DFT results

We ran r²SCAN on HSE06 geometries on a N(i) center in 4H-silicon carbide (4H polytype, charge 0, spin 1/2, about Cs symmetry, nucleus: C with 1 N at 1.37 Å and 2 Si at 1.79 Å, with the most spin) (remark: in a test radical the isotropic part was over 25% off the all-electron value) and found that its isotropic ¹³C hyperfine coupling constant is 114 MHz and its anisotropic ¹³C HFC A_aniso (A∥ = A_iso + 2A_aniso) is 66.7 MHz.